According to r²SCAN, Rh migration by the vacancy mechanism in Mo3Si (space group Pm-3n) (on Mo's site, paired with a vacancy of Mo) has a Bader charge of Rh (at the transition state) of -0.76 e, a magnetic moment of Rh (at the transition state) of 0 μB, a relaxation volume (at the transition state) of -3.4 Å³, a shortest Rh-Si distance (at the transition state) of 2.47 Å and a shortest Rh-Mo distance (at the transition state) of 2.55 Å. According to r²SCAN, rhodium incorporated on the aluminum sublattice in Ti$_2$AlC (space group P6$_3$/mmc, no. 194) has a Bader charge of Rh of -1.85 e, a magnetic moment of Rh of 0.04 μB, a relaxation volume of -3.9 Å³, a shortest Rh-Ti distance of 2.85 Å and a shortest Rh-Al distance of 2.96 Å.